crystal	space group	functional	bulk over shear modulus	longitudinal sound speed [km/s]	transverse sound speed [km/s]	mean sound speed [km/s]	Debye temperature [K]	minimum lattice thermal conductivity [W/(m K)]
bismuth disulfide (BiS2)	C2/m	r²SCAN+rVV10	1.83	3.22	1.81	2.02	208	0.46